{"compound": "Cr2GaN", "space_group": "R3m", "method": "GAM", "density of states within about 0.2 eV of the Fermi energy [states/eV per atom]": 0.822, "average Fermi velocity [10⁵ m/s]": 1.891, "DOS spin polarization near E_F [%]": 39.04}